DFT results

Q: What does scalar-relativistic Hartree-Fock give for a neutral As atom interacting with a neutral Ta atom in vacuum (lowest electronic state found, head-on collision, by centre-of-mass energy) (remark: not checked against measurements)?
A: The r_min at 300 eV is 0.900 Å, the r_min at 1000 eV is 0.667 Å and the r_min at 3000 eV is 0.4922 Å.